Simulation summary

[HSE06 on r2SCAN geometries] Ge (Fd-3m, No. 227), indium impurity on a germanium site at a pure-edge Lomer dislocation, Burgers vector 1/2⟨110⟩, line along ⟨110⟩, glide plane (001), core structure: 5/7 ring, one defect per 16.1 Å of line (remark: not checked against measurements; an electronic state is unsure; the crystal between the cell's cores is strongly sheared): most stable charge state (at the core, Fermi level 12% of the way up the gap) = -1 e, most stable charge state (in the bulk, Fermi level 12% of the way up the gap) = -1 e
[r2SCAN] Bi dissolved interstitially in amorphous silicon nitride SiN:H with 20% H, EF = E_CBM − Eg/2 (remark: not checked against measurements; the glass is a bond-switching model; no lower charge was tried): most stable charge state = 0.00 e
[HSE06 on r2SCAN geometries] AlAs (F-43m), Si on Al's site at the Al core of the 90° Shockley partial, Burgers vector 1/6⟨112⟩, line along ⟨110⟩, glide plane (111), core structure: glide set, with the double-period reconstruction, one defect per 16.1 Å of line (remark: not checked against measurements): most stable charge state (at the core, Fermi level at mid-gap) = 1 e, most stable charge state (in the bulk, Fermi level at mid-gap) = 1 e
[r2SCAN] an extra Ga atom in silicon-rich hydrogenated amorphous silicon nitride (SiN:H) with 13% H, Fermi level at mid-gap (remark: not checked against measurements; the glass is a bond-switching model): most stable charge state = 1 e
[HSE06 on r2SCAN geometries] added W atom in a-SiO2, EF = E_CBM − Eg/2 (remark: not checked against measurements; a learned potential made the glass; no lower charge was tried): most stable charge state = 1 e
[r2SCAN+rVV10 on r2SCAN geometries] amorphous SiOCN with 11% H and one added Ni atom, EF = E_CBM − Eg/2 (remark: not checked against measurements; the glass is a bond-switching model): most stable charge state = 0.00 e
[HSE06 on r2SCAN geometries] InP (F-43m), Si on P's site at the P core of the perfect 60° dislocation, Burgers vector 1/2⟨110⟩, line along ⟨110⟩, glide plane (111), core structure: glide set, with a 5/7 ring and a single period, one defect per 16.7 Å of line (remark: not checked against measurements): most stable charge state (at the core, Fermi level 63% of the way up the gap) = 1 e, most stable charge state (in the bulk, Fermi level 63% of the way up the gap) = -1 e, transition level above the bulk valence band (0/-1, in the bulk) = 0.14 eV
[HSE06 on r2SCAN geometries] SiC (F-43m), interstitial C at the Si core of the Lomer edge dislocation, Burgers vector 1/2⟨110⟩, line along ⟨110⟩, glide plane (001), core structure: 5/7 ring, one defect per 12.3 Å of line (remark: not checked against measurements; the crystal between the cell's cores is strongly sheared): most stable charge state (at the core, Fermi level at mid-gap) = 1 e, most stable charge state (in the bulk, Fermi level at mid-gap) = 1 e, transition level above the bulk valence band (+2/+1, at the core) = 0.81 eV, transition level above the bulk valence band (+1/0, at the core) = 1.30 eV, transition level above the bulk valence band (+2/+1, in the bulk) = 1.03 eV, transition level above the bulk valence band (+1/0, in the bulk) = 1.74 eV